DFT results

Compound	Space group	Case	Functional	Result
Cs2TlAsO3	R3m	temperature: 300, carriers: holes, doping: 19	r2SCAN's bands with HSE06's correction to the gap (with spin-orbit coupling)	calculated fundamental gap including spin–orbit effects 2.18 eV
Ba7HfSn6O21	P4/mmm	-	HSE06	calculated fundamental gap including spin–orbit effects 2.60 eV; density 7.37 g/cm³; energy above the lowest-energy combination of other phases 4 meV/atom